Relaxed structures from a DFT study of Fe on Au's site at the 1/2⟨110⟩ 60° dislocation in Au (Fm-3m)

They can include metastable forms and reference structures, such as a clean host or a free molecule. Learned potentials proposed many of the starting structures, and made any amorphous part.

The defect in the dipole's cell (Au629Fe, net moment 3.1 μB), relaxed in PBEsol with the first 432 atoms held:
630
Lattice="43.9403 0 -0.7218 1.2405 28.2963 0.7132 0 0 8.6613" pbc="T T T"
Au 30.898 0.944 -0.379
Au 25.762 1.048 -0.359
Au 36.045 0.956 -0.277
Au 20.598 1.246 -0.286
Au 27.482 3.318 -0.309
Au 32.586 3.256 -0.284
Au 22.343 3.484 -0.265
Au 37.706 3.279 -0.156
Au 24.117 5.735 -0.234
Au 41.219 1.049 -0.068
Au 42.842 3.41 -0.025
Au 21.354 15.452 0.074
Au 19.93 20.302 0.224
Au 3.418 10.666 0.269
Au 21.758 22.606 0.272
Au 23.527 24.86 0.304
Au 30.442 26.945 0.264
Au 35.608 26.94 0.29
Au 25.272 27.098 0.326
Au 1.867 8.208 0.388
Au 1.799 15.387 0.369
Au 20.11 27.293 0.397
Au 40.818 26.998 0.543
Au 42.774 22.468 0.58
Au 0.494 5.775 0.713
Au 44.384 24.811 0.692
Au 2.457 1.239 0.805
Au 4.097 3.591 0.917
Au 33.466 0.942 1.093
Au 28.332 0.979 1.065
Au 23.183 1.144 1.118
Au 7.662 1.351 1.085
Au 30.035 3.273 1.136
Au 18.012 1.334 1.193
Au 12.848 1.4 1.218
Au 35.143 3.259 1.212
Au 24.919 3.391 1.15
Au 19.751 3.582 1.217
Au 26.666 5.664 1.198
Au 21.545 5.822 1.233
Au 5.761 5.899 1.224
Au 43.357 8.107 1.224
Au 38.634 0.983 1.28
Au 9.334 3.659 1.262
Au 14.542 3.7 1.284
Au 16.305 5.97 1.303
Au 23.492 8.119 1.263
Au 18.646 8.322 1.307
Au 43.805 1.14 1.448
Au 40.27 3.332 1.357
Au 41.872 5.698 1.374
Au 11.007 5.981 1.366
Au 9.122 8.33 1.445
Au 13.89 8.419 1.369
Au 20.42 10.669 1.357
Au 15.572 10.831 1.417
Au 22.11 13.006 1.426
Au 10.721 10.801 1.496
Au 12.356 13.234 1.533
Au 17.24 13.196 1.471
Au 18.917 15.545 1.533
Au 4.005 22.616 1.545
Au 2.067 27.171 1.468
Au 5.866 10.718 1.619
Au 7.485 13.149 1.627
Au 9.132 15.587 1.625
Au 14.023 15.634 1.564
Au 20.619 17.889 1.6
Au 10.79 18.008 1.618
Au 15.715 18.008 1.606
Au 7.477 20.34 1.625
Au 12.456 20.394 1.639
Au 9.081 22.722 1.625
Au 5.604 24.982 1.56
Au 7.237 27.334 1.633
Au 4.296 8.295 1.67
Au 4.246 15.476 1.737
Au 5.88 17.917 1.686
Au 2.531 20.204 1.712
Au 22.399 20.224 1.661
Au 17.445 20.357 1.665
Au 24.326 22.521 1.693
Au 14.144 22.739 1.703
Au 19.211 22.674 1.725
Au 26.117 24.762 1.71
Au 10.732 25.063 1.705
Au 33.023 26.926 1.703
Au 27.858 27.006 1.732
Au 0.971 10.565 1.813
Au 2.598 13.026 1.765
Au 0.98 17.745 1.847
Au 20.953 24.951 1.775
Au 15.841 25.058 1.786
Au 38.207 26.967 1.826
Au 22.688 27.201 1.808
Au 12.407 27.382 1.825
Au 17.54 27.356 1.858
Au 41.772 24.726 1.986
Au 43.414 27.073 2.108
Au 1.488 3.501 2.22
Au 3.093 5.848 2.314
Au 5.052 1.319 2.366
Au 30.898 0.944 2.508
Au 25.762 1.048 2.528
Au 36.045 0.956 2.61
Au 20.598 1.246 2.601
Au 10.262 1.38 2.627
Au 27.482 3.318 2.578
Au 32.586 3.256 2.603
Au 22.343 3.484 2.622
Au 6.723 3.623 2.591
Au 44.024 20.101 2.555
Au 15.429 1.388 2.66
Au 37.706 3.279 2.731
Au 11.938 3.695 2.737
Au 17.148 3.66 2.698
Au 24.117 5.735 2.653
Au 18.942 5.908 2.709
Au 21.054 8.219 2.725
Au 41.219 1.049 2.819
Au 8.383 5.939 2.796
Au 13.651 5.997 2.784
Au 11.514 8.386 2.846
Au 16.263 8.397 2.781
Au 22.843 10.556 2.78
Au 17.998 10.77 2.828
Au 42.842 3.41 2.863
Au 13.146 10.839 2.897
Au 19.678 13.114 2.891
Au 14.798 13.238 2.943
Au 1.439 22.538 2.922
Au 3.031 24.902 2.941
Au 6.713 8.3 2.967
Au 8.297 10.752 2.992
Au 9.92 13.196 3.019
Au 21.354 15.452 2.961
Au 11.576 15.624 3.033
Au 16.472 15.608 2.99
Au 18.173 17.963 3.049
Au 6.548 22.679 3.028
Au 4.653 27.264 2.984
Au 5.044 13.1 3.134
Au 6.69 15.538 3.118
Au 8.333 17.971 3.086
Au 13.252 18.023 3.052
Au 4.998 20.283 3.091
Au 19.93 20.302 3.111
Au 9.963 20.378 3.069
Au 14.952 20.387 3.098
Au 11.613 22.74 3.112
Au 8.168 25.039 3.072
Au 3.418 10.666 3.156
Au 3.428 17.845 3.199
Au 21.758 22.606 3.159
Au 16.676 22.719 3.165
Au 23.527 24.86 3.191
Au 18.393 25.019 3.232
Au 13.289 25.069 3.204
Au 30.442 26.945 3.151
Au 35.608 26.94 3.177
Au 25.272 27.098 3.213
Au 9.827 27.364 3.191
Au 1.867 8.208 3.275
Au 1.799 15.387 3.256
Au 20.11 27.293 3.284
Au 14.975 27.384 3.3
Au 40.818 26.998 3.43
Au 42.774 22.468 3.467
Au 0.494 5.775 3.6
Au 44.384 24.811 3.579
Au 2.457 1.239 3.692
Au 4.097 3.591 3.804
Au 33.466 0.942 3.98
Au 28.332 0.979 3.952
Au 23.183 1.144 4.005
Au 7.662 1.351 3.972
Au 30.035 3.273 4.023
Au 24.919 3.391 4.037
Au 18.012 1.334 4.08
Au 12.848 1.4 4.105
Au 35.143 3.259 4.099
Au 19.751 3.582 4.104
Au 9.334 3.659 4.149
Au 26.666 5.664 4.085
Au 21.545 5.822 4.12
Au 5.761 5.899 4.111
Au 43.357 8.107 4.111
Au 38.634 0.983 4.167
Au 40.27 3.332 4.244
Au 14.542 3.7 4.171
Au 16.305 5.97 4.191
Au 23.492 8.119 4.15
Au 18.646 8.322 4.194
Au 20.42 10.669 4.245
Au 43.805 1.14 4.335
Au 41.872 5.698 4.261
Au 11.007 5.981 4.253
Au 9.122 8.33 4.332
Au 13.89 8.419 4.257
Au 15.572 10.831 4.304
Au 22.11 13.006 4.313
Au 10.721 10.801 4.383
Au 12.356 13.234 4.42
Au 17.24 13.196 4.358
Au 18.917 15.545 4.42
Au 4.005 22.616 4.433
Au 5.604 24.982 4.447
Au 2.067 27.171 4.355
Au 5.866 10.718 4.506
Au 7.485 13.149 4.514
Au 9.132 15.587 4.512
Au 14.023 15.634 4.451
Au 20.619 17.889 4.487
Au 10.79 18.008 4.505
Au 15.715 18.008 4.493
Au 22.399 20.224 4.548
Au 7.477 20.34 4.512
Au 12.456 20.394 4.526
Au 9.081 22.722 4.512
Au 7.237 27.334 4.52
Au 4.296 8.295 4.557
Au 4.246 15.476 4.624
Au 5.88 17.917 4.573
Au 2.531 20.204 4.599
Au 17.445 20.357 4.552
Au 24.326 22.521 4.58
Au 14.144 22.739 4.59
Au 19.211 22.674 4.612
Au 26.117 24.762 4.597
Au 10.732 25.063 4.592
Au 33.023 26.926 4.59
Au 27.858 27.006 4.62
Au 0.971 10.565 4.7
Au 2.598 13.026 4.652
Au 0.98 17.745 4.734
Au 20.953 24.951 4.662
Au 15.841 25.058 4.673
Au 38.207 26.968 4.713
Au 22.688 27.201 4.695
Au 12.407 27.382 4.712
Au 17.54 27.356 4.746
Au 41.772 24.726 4.873
Au 43.414 27.073 4.996
Au 1.488 3.501 5.107
Au 3.093 5.848 5.201
Au 5.052 1.319 5.253
Au 30.898 0.944 5.395
Au 25.762 1.048 5.415
Au 44.024 20.101 5.442
Au 36.045 0.956 5.497
Au 20.598 1.246 5.488
Au 10.262 1.38 5.514
Au 15.429 1.388 5.547
Au 27.482 3.318 5.465
Au 32.586 3.256 5.49
Au 22.343 3.484 5.51
Au 6.723 3.623 5.478
Au 24.117 5.735 5.54
Au 37.706 3.279 5.618
Au 11.938 3.695 5.624
Au 17.148 3.66 5.586
Au 18.942 5.908 5.596
Au 21.054 8.219 5.612
Au 41.219 1.049 5.706
Au 8.383 5.94 5.683
Au 13.651 5.997 5.671
Au 11.514 8.386 5.733
Au 16.263 8.397 5.668
Au 22.843 10.556 5.667
Au 17.998 10.77 5.715
Au 42.842 3.41 5.75
Au 13.145 10.839 5.784
Au 19.678 13.114 5.778
Au 14.798 13.238 5.83
Au 21.354 15.452 5.848
Au 1.439 22.538 5.809
Au 3.031 24.902 5.828
Au 6.713 8.3 5.855
Au 8.297 10.752 5.879
Au 9.92 13.196 5.906
Au 11.576 15.624 5.92
Au 16.472 15.608 5.877
Au 13.252 18.023 5.939
Au 18.173 17.963 5.936
Au 6.548 22.679 5.916
Au 4.653 27.264 5.871
Au 3.418 10.666 6.043
Au 5.044 13.1 6.021
Au 6.69 15.538 6.005
Au 8.333 17.971 5.973
Au 4.998 20.283 5.978
Au 19.93 20.302 5.998
Au 9.963 20.378 5.956
Au 14.952 20.387 5.985
Au 21.758 22.606 6.046
Au 11.613 22.74 5.999
Au 8.168 25.039 5.959
Au 30.442 26.945 6.038
Au 1.799 15.387 6.143
Au 3.428 17.845 6.086
Au 16.676 22.719 6.052
Au 23.527 24.86 6.078
Au 18.393 25.019 6.119
Au 13.289 25.069 6.091
Au 35.608 26.94 6.064
Au 25.272 27.098 6.1
Au 9.827 27.364 6.078
Au 1.867 8.208 6.162
Au 20.11 27.293 6.171
Au 14.975 27.384 6.187
Au 40.818 26.998 6.317
Au 42.774 22.468 6.354
Au 0.494 5.775 6.487
Au 44.384 24.811 6.466
Au 2.457 1.239 6.579
Au 4.097 3.591 6.692
Au 28.332 0.979 6.839
Au 33.466 0.942 6.867
Au 23.183 1.144 6.893
Au 7.662 1.351 6.859
Au 30.035 3.273 6.91
Au 24.919 3.391 6.925
Au 18.012 1.334 6.968
Au 12.848 1.4 6.992
Au 35.143 3.259 6.987
Au 19.751 3.582 6.991
Au 9.334 3.659 7.037
Au 26.666 5.664 6.973
Au 21.545 5.822 7.007
Au 5.761 5.899 6.998
Au 23.492 8.119 7.038
Au 43.357 8.107 6.999
Au 38.634 0.983 7.053
Au 40.27 3.332 7.131
Au 14.542 3.7 7.058
Au 41.872 5.698 7.149
Au 11.007 5.981 7.14
Au 16.305 5.97 7.078
Au 18.646 8.322 7.081
Au 13.89 8.419 7.144
Au 20.42 10.669 7.131
Au 43.805 1.14 7.223
Au 9.122 8.33 7.219
Au 15.572 10.831 7.191
Au 22.11 13.006 7.2
Au 17.24 13.196 7.245
Au 2.067 27.171 7.242
Au 10.721 10.801 7.27
Au 12.356 13.234 7.307
Au 18.917 15.545 7.307
Au 14.023 15.634 7.338
Au 4.005 22.616 7.32
Au 5.604 24.982 7.334
Au 4.296 8.295 7.444
Au 5.866 10.718 7.393
Au 7.485 13.149 7.402
Au 9.132 15.587 7.399
Au 20.619 17.889 7.374
Au 10.79 18.008 7.392
Au 15.715 18.008 7.38
Au 22.399 20.224 7.435
Au 7.477 20.34 7.399
Au 12.456 20.394 7.413
Au 17.445 20.357 7.439
Au 9.081 22.722 7.399
Au 7.237 27.334 7.407
Au 2.598 13.026 7.539
Au 4.246 15.476 7.511
Au 5.88 17.917 7.461
Au 2.531 20.204 7.486
Au 24.326 22.521 7.468
Au 14.144 22.739 7.477
Au 19.211 22.674 7.499
Au 26.117 24.762 7.485
Au 20.953 24.951 7.549
Au 10.732 25.063 7.479
Au 33.023 26.926 7.478
Au 27.858 27.006 7.507
Au 0.971 10.565 7.586
Au 0.98 17.745 7.621
Au 15.841 25.058 7.56
Au 38.207 26.967 7.601
Au 22.688 27.201 7.582
Au 12.407 27.382 7.599
Au 17.54 27.356 7.633
Au 41.772 24.726 7.76
Au 43.414 27.073 7.883
Au 1.488 3.502 7.994
Au 5.052 1.319 8.14
Au 3.093 5.848 8.088
Au 44.024 20.101 8.33
Au 10.262 1.38 8.401
Au 15.429 1.388 8.434
Au 6.723 3.623 8.365
Au 11.938 3.695 8.511
Au 17.148 3.66 8.472
Au 18.942 5.908 8.483
Au 21.054 8.219 8.499
Au 8.383 5.939 8.569
Au 13.651 5.997 8.558
Au 11.514 8.386 8.62
Au 16.263 8.397 8.555
Au 22.843 10.556 8.554
Au 17.998 10.77 8.602
Au 6.713 8.3 8.741
Au 13.146 10.839 8.671
Au 19.678 13.114 8.665
Au 14.798 13.238 8.717
Au 1.439 22.538 8.695
Au 3.031 24.902 8.715
Au 8.297 10.752 8.766
Au 9.92 13.196 8.793
Au 11.576 15.624 8.807
Au 16.472 15.608 8.764
Au 13.252 18.023 8.826
Au 18.173 17.963 8.823
Au 9.963 20.378 8.843
Au 6.548 22.679 8.802
Au 8.168 25.039 8.846
Au 4.653 27.264 8.757
Au 5.044 13.1 8.908
Au 6.69 15.538 8.892
Au 8.333 17.971 8.86
Au 4.998 20.283 8.865
Au 14.952 20.387 8.872
Au 11.613 22.74 8.886
Au 16.676 22.719 8.939
Au 3.428 17.845 8.973
Au 18.393 25.019 9.006
Au 13.289 25.069 8.977
Au 9.827 27.364 8.965
Au 14.975 27.384 9.074
Au 42.462 10.468 -0.263
Au 44.091 12.924 -0.321
Au 29.205 5.616 -0.243
Au 34.266 5.587 -0.191
Au 30.936 7.948 -0.176
Au 25.959 8.039 -0.188
Au 40.887 8.032 -0.161
Au 37.555 10.348 -0.154
Au 39.2 12.78 -0.182
Au 40.836 15.215 -0.198
Au 42.47 17.646 -0.219
Au 39.33 5.638 -0.108
Au 35.919 7.951 -0.145
Au 32.641 10.322 -0.13
Au 27.723 10.378 -0.125
Au 29.429 12.732 -0.066
Au 34.304 12.753 -0.122
Au 35.919 15.117 -0.111
Au 37.588 17.558 -0.063
Au 24.543 12.895 -0.036
Au 31.142 15.087 -0.049
Au 26.227 15.23 0.033
Au 32.761 17.441 0.005
Au 39.179 20.018 -0.032
Au 27.901 17.571 0.099
Au 23.055 17.79 0.144
Au 29.641 19.939 0.145
Au 34.386 19.92 0.076
Au 32.209 22.322 0.142
Au 37.484 22.378 0.121
Au 24.843 20.126 0.201
Au 26.924 22.433 0.218
Au 33.929 24.625 0.184
Au 28.72 24.677 0.229
Au 39.146 24.696 0.318
Au 31.736 5.591 1.218
Au 40.009 10.4 1.248
Au 41.644 12.839 1.199
Au 43.29 15.286 1.169
Au 36.797 5.599 1.295
Au 33.43 7.939 1.283
Au 28.442 7.978 1.257
Au 38.407 7.98 1.303
Au 30.176 10.324 1.318
Au 35.095 10.33 1.306
Au 25.276 10.455 1.324
Au 36.749 12.74 1.304
Au 38.386 15.166 1.304
Au 40.021 17.597 1.314
Au 41.595 20.022 1.274
Au 31.867 12.689 1.37
Au 26.981 12.798 1.391
Au 28.671 15.141 1.448
Au 33.537 15.087 1.36
Au 35.175 17.521 1.437
Au 23.788 15.34 1.498
Au 30.333 17.494 1.503
Au 36.774 19.987 1.483
Au 25.481 17.675 1.569
Au 32.015 19.892 1.553
Au 27.256 20.02 1.619
Au 34.856 22.338 1.556
Au 29.556 22.363 1.625
Au 31.327 24.627 1.64
Au 40.108 22.419 1.68
Au 36.533 24.658 1.654
Au 29.204 5.615 2.645
Au 42.462 10.468 2.624
Au 44.092 12.924 2.566
Au 34.266 5.587 2.695
Au 30.934 7.943 2.712
Au 35.921 7.947 2.743
Au 25.958 8.038 2.699
Au 40.888 8.032 2.726
Au 37.551 10.354 2.731
Au 39.193 12.783 2.703
Au 40.84 15.215 2.687
Au 42.469 17.646 2.668
Au 39.329 5.637 2.779
Au 32.641 10.304 2.762
Au 27.721 10.376 2.763
Au 29.42 12.729 2.823
Au 34.312 12.71 2.787
Au 35.955 15.125 2.804
Au 37.598 17.564 2.825
Au 24.544 12.895 2.851
Au 31.109 15.09 2.866
Au 26.223 15.23 2.92
Au 32.754 17.474 2.914
Au 39.18 20.021 2.856
Au 27.908 17.567 2.984
Au 23.053 17.789 3.031
Au 29.645 19.934 3.032
Au 34.384 19.934 2.966
Au 32.21 22.324 3.029
Au 37.484 22.379 3.009
Au 24.843 20.126 3.087
Au 26.924 22.433 3.105
Au 33.929 24.625 3.072
Au 28.719 24.679 3.115
Au 39.145 24.695 3.205
Au 31.736 5.59 4.106
Au 28.442 7.979 4.145
Au 40.009 10.4 4.132
Au 41.643 12.839 4.083
Au 43.29 15.286 4.058
Au 36.797 5.599 4.183
Au 33.43 7.937 4.173
Au 38.407 7.98 4.188
Au 30.177 10.326 4.207
Au 35.096 10.33 4.2
Au 25.277 10.455 4.211
Au 31.868 12.691 4.245
Au 36.75 12.741 4.2
Au 38.389 15.168 4.198
Au 40.023 17.598 4.204
Au 41.596 20.022 4.161
Au 26.982 12.799 4.281
Au 28.672 15.142 4.342
Au 33.532 15.094 4.316
Au 35.177 17.523 4.313
Au 23.788 15.341 4.387
Au 30.334 17.493 4.399
Au 32.015 19.889 4.446
Au 36.774 19.988 4.372
Au 34.855 22.335 4.447
Au 25.48 17.676 4.453
Au 27.256 20.021 4.504
Au 29.556 22.364 4.509
Au 31.327 24.627 4.528
Au 36.533 24.658 4.542
Au 40.107 22.418 4.567
Au 29.205 5.615 5.532
Au 42.461 10.468 5.511
Au 44.091 12.924 5.453
Au 34.266 5.586 5.583
Au 30.936 7.947 5.6
Au 25.959 8.039 5.586
Au 35.919 7.951 5.629
Au 40.887 8.033 5.613
Au 37.555 10.349 5.617
Au 39.2 12.781 5.588
Au 40.836 15.215 5.575
Au 42.47 17.646 5.556
Au 39.33 5.638 5.666
Au 32.641 10.32 5.652
Au 27.724 10.379 5.651
Au 29.431 12.735 5.712
Au 34.304 12.752 5.696
Au 24.543 12.894 5.739
Au 35.924 15.127 5.718
Au 37.59 17.563 5.715
Au 39.179 20.019 5.743
Au 31.144 15.095 5.781
Au 26.227 15.23 5.807
Au 32.763 17.432 5.82
Au 27.901 17.571 5.869
Au 23.054 17.79 5.918
Au 29.641 19.94 5.917
Au 34.386 19.914 5.858
Au 32.209 22.321 5.916
Au 37.484 22.378 5.897
Au 24.843 20.126 5.974
Au 26.924 22.433 5.991
Au 33.929 24.624 5.959
Au 28.72 24.677 6.002
Au 39.145 24.696 6.092
Au 43.288 15.285 6.945
Au 31.736 5.591 6.993
Au 28.442 7.98 7.032
Au 40.009 10.399 7.021
Au 41.644 12.838 6.972
Au 41.595 20.022 7.048
Au 36.797 5.601 7.069
Au 33.43 7.939 7.059
Au 38.407 7.979 7.076
Au 30.182 10.335 7.093
Au 35.096 10.333 7.084
Au 25.277 10.455 7.098
Au 31.891 12.738 7.139
Au 36.766 12.726 7.08
Au 38.388 15.167 7.082
Au 40.022 17.598 7.09
Au 26.982 12.798 7.166
Au 28.67 15.142 7.226
Fe 33.534 15.094 7.171
Au 35.156 17.474 7.206
Au 23.79 15.341 7.273
Au 30.318 17.508 7.283
Au 25.48 17.676 7.341
Au 32.015 19.89 7.33
Au 36.773 19.978 7.258
Au 34.856 22.333 7.331
Au 27.256 20.021 7.392
Au 29.555 22.364 7.397
Au 31.327 24.626 7.415
Au 36.532 24.657 7.428
Au 40.107 22.417 7.454
